Computed values

Formula; Case; Theory; Remark; ¹³⁹La A-tensor principal component (smallest in magnitude) [MHz]; Principal ¹³⁹La hyperfine coupling of second-largest magnitude [MHz]; Principal ¹³⁹La hyperfine coupling of largest magnitude [MHz]
A-type La2O3; zinc at the lanthanum position, charge -2, spin 1/2, about Cs symmetry, nucleus: La with 7 O at 2.38 to 2.82 Å, 3.73 Å from the atom with the most spin, mean of 3 alike; HSE06; "this charge is never the stable one; the isotropic part lacks core polarization"; 28.9; 29.2; 44.0